Computed values

regular Si-O bond near the interface of HfSiO4 on Si(001), 0.1 Å into the Si from interface 1, the upper (001) face of Si against HfSiO4, total charge 0, reaction: Si-O + HF → Si-F + H-O by HISS (remark: one path at one site in one model; an end point may not be fully relaxed; more than one step, with one saddle converged; not checked against measurements) => saddle-point energy relative to the neutral site and HF at infinite separation 1.49 eV
quartz (SiO2) (P3221), Hf dopant on a Si site next to interstitial O, charge +2, spin 1, about C1 symmetry, nucleus: O with 1 O at 1.22 Å and 1 Si at 1.90 Å, 1.22 Å from the atom with the most spin by PBEsol on HSE06 geometries => ¹⁷O Fermi contact term -27.7 MHz, uniaxial hyperfine constant b of the oxygen-17 nucleus (A∥ = a + 2b) 30.6 MHz, C_Q(¹⁷O) -9.67 MHz, spin density integrated over the atom's Voronoi cell 0.684 electrons
Ni adatom on W(211) by GGA-PBEsol => nearest-neighbour distance to W at the saddle point for the most facile hop 2.38 angstrom, adatom height at the transition state of the easiest hop, relative to the clean surface's outermost atom 1.16 angstrom, q_Bader at the saddle point of the easiest hop -0.31 e, absolute Hirshfeld spin moment of the adatom at the saddle point of the easiest hop 0.00 μB
second intermediate in the aqueous cleavage of the Si-N bond of Si(NH2)3-N(SiH3)2 (a cluster model of silicon nitride) by H2O2 (keeping its O-O bond), 3 further explicit waters, etchant at 1 mol/L, associative path; at this point: adduct by B3LYP-D4/C-PCM => length of the Si–N bond to the leaving group 1.764 angstrom, silicon–oxygen distance in the new bond 1.688 angstrom, angle θ between the newly formed bond and the bond to the leaving group (LG) 113 degrees
Ni, Mn-vacancy complex, minimum-energy geometry along the jump path by RPBE (remark: a rival form or path lies close; this method missed its lab check) => relaxation volume ΔV_rel -1.6 Å³
fluorinated monoclinic ZrO2(001), with 7.5 bridging F per nm², recoil ejection of ZrF2 from the surface, kick along the outward normal to the group ZrF2 as a whole with ligands that it shared with its neighbours, which has 4 Zr-O and 2 F-Zr bonds to the surface and whose Zr lies 1.14 Å below the highest atom, 1.07 nm² cell at 0 K, one trajectory after a recoil of 13.88 eV, the departing fragment being the kicked atoms with any ligands that hung on them, less any that have broken away by r²SCAN molecular dynamics => elevation gain of the departing fragment at 134.03 fs 3.54 angstrom, elevation gain of the departing fragment at 167.03 fs 4.03 angstrom, elevation gain of the departing fragment at 203.03 fs 4.50 angstrom, elevation gain of the departing fragment at 242.03 fs 5.02 angstrom
[GaI2(H2O)4]⁺ in aqueous solution, singlet octahedral complex by B3LYP-D4/C-PCM with no outer waters => highest harmonic frequency 3782 cm⁻¹
TiSi2(131) surface step HCO(ad) → CH(ad) + O(ad) (Strukturbericht C54, Si/Ti-terminated, cell edges a < b < c) by harmonic transition-state theory on RPBE//rev-vdW-DF2 => log10 of the rate constant of the forward reaction in s⁻¹ at 200 °C 2.8, log10 of the rate constant of the forward reaction in s⁻¹ at 300 °C 4.6, log10 of the rate constant of the forward reaction in s⁻¹ at 400 °C 5.9, log10 of the reverse rate constant in s⁻¹ at 300 °C, per site at unit coverages -7.7
Cl/diamond(100), coverage 19.8 Cl nm⁻², adsorbed on the clean 2×1 reconstruction with symmetric dimers, cell area 1.01 nm² by RPBE//r²SCAN+rVV10 (remark: a rebuilt layer, which a real surface needn't reach; r2SCAN+rVV10 missed its lab check on level shifts; r2SCAN+rVV10's magnetism here may be an artefact) => change in the vacuum level from the unmodified surface, with potentials aligned deep in the slab 0.13 eV
cubic BAs, Ti dopant on a B site, spin magnetic moments of 0 and 1 μB in charge states +1 and 0, respectively, metastable in charge state 0 by DD-r²SCAN (remark: it has rearranged away from the named sites; other motions may carry the capture; such barriers missed their lab check, and real ones can be far lower) => Marcus barrier height for electron trapping at the defect with charge +1 1.28 eV
intermetallic Al3Hf (I4/mmm), unsupported (001) film with a thickness of 1.11 nm, made, tI8 D0₂₂ lattice, 5 layers thick, both surfaces Al-terminated by RPBE on rescaled r²SCAN geometries (remark: this method missed its lab check on elements' work functions) => work function 4.21 eV
amorphous Ga-Zn oxide (Ga:Zn = 5:1), Zn atom (bonded to 4 O; to 5 O without the defect; 3.66 Å from the defect) at an O vacancy (charge 0; the missing O was bonded to 3 Ga; nearest metals Ga at 1.6 Å, Ga at 1.6 Å, Ga at 2.9 Å, Zn at 3.7 Å and Ga at 3.7 Å) by r²SCAN (remark: such values missed their lab check; a learned potential made the glass; the sign means little, as η is near 1) => C_Q(⁶⁷Zn) -20.6 MHz, asymmetry parameter of the nuclear quadrupole interaction 0.97